## Hf2FeIr3 [Cmmm], -0.75% uniaxial strain along [001]
GGA-PBEsol results
average DOS within approximately ±0.2 eV of the Fermi level: 0.754 states/eV per atom
DOS spin polarization near E_F: -40.55 %
largest on-site spin moment: 2.166 Bohr magnetons
strain energy per atom: 0.488 meV atom⁻¹
uniaxial tensile stress (negative in compression): -1.417 GPa

## Nb6MnMg [Pm-3], -2.4% uniaxial strain along [111], other dimensions held
OFR2 results
average DOS within approximately ±0.2 eV of the Fermi level: 0.709 states/eV per atom
strain energy per atom: 7.157 meV atom⁻¹
uniaxial tensile stress (negative in compression): -5.547 GPa

## Ti2ZnGa [P4/mmm]
r²SCAN results
average DOS within approximately ±0.2 eV of the Fermi level: 0.830 states/eV per atom
average Fermi velocity: 2.680 10⁵ m/s

## HfNbZrS6 [R3]
DFT-LDA results
average DOS within approximately ±0.2 eV of the Fermi level: 0.512 states/eV per atom